DFT results

DFT (r2SCAN) run on cubic Gd12Co6Pb in Im-3 finished: bulk elastic modulus = 49 GPa
r²SCAN+rVV10 run on AgTaF6 in R-3 finished: net magnetic moment μ = 0.00 μB/atom
DD-r²SCANH with spin-orbit coupling run on tetragonal ordered Hg0.5Cd0.25Zn0.25S in I-42m finished: calculated band gap E_g = 1.57 eV
r²SCAN+rVV10 run on monoclinic ordered CuGaTe1.5Se0.5 (110) surface in C2 finished: γ_surf = 0.55 J m-2
DFT (r2SCAN) run on orthorhombic LiAlSe2 in Pna21 finished: E_form = -1.26 eV atom⁻¹
r²SCAN+U run on rhombohedral NiPtF6 in R-3 finished: highest magnetic moment on any atom = 1.74 μ_B, magnetization = 0.24 T, energy gain of the FM state over the most stable alternative spin configuration = 1 meV per magnetic atom; vs measured: saturation moment per atom = 0.136 μB (LiSbF6 type, 4.2 K, magnetization vs 1/H)
DFT (r2SCAN) run on YP5 in P21/m, (100) surface finished: γ_surf = 0.73 J m-2
DFT (r2SCAN) run on beta-NaAlO2 finished: net magnetic moment μ = 0.00 μB/atom
the RPA on the volume (on r²SCAN's orbitals) run on rhombohedral LiPbCl3 in R3c finished: RPA atomic volume = 23.66 Å^3/atom
DFT (r2SCAN) run on orthorhombic BaLu2Te4 in Pnma finished: net magnetic moment μ = 0.00 μB/atom
DFT (r2SCAN) run on Al3BC3 in P63/mmc finished: bulk elastic modulus = 159 GPa; vs measured: Al3BC3 (phase not stated): bulk modulus = 123 GPa (ceramic)
hybrid DFT (HSE06) run on orthorhombic SrNb2O4 in Pbcm finished: calculated minimum direct band gap = 2.22 eV
hybrid DFT (HSE06) run on BaMnGeS4 in Fdd2 finished: calculated band gap E_g = 3.19 eV
DFT (r2SCAN) run on trigonal MgNi2O3 in P-3m1 finished: highest magnetic moment on any atom = 1.61 μ_B, magnetization = 0.00 T, energy gain of the FM state over the most stable alternative spin configuration = -87 meV per magnetic atom
DFT (r2SCAN) run on Ag2HgGeSe2S2 in C2 finished: net magnetic moment μ = 0.00 μB/atom
r²SCAN+DMFT at 600 K with a fixed double counting run on trigonal Ni10ZnP3 in P-3m1 finished: magnetic-ion character at the poorer band edge in DMFT, set to 0 if gapless or if a wide band determines the gap = 0.00 %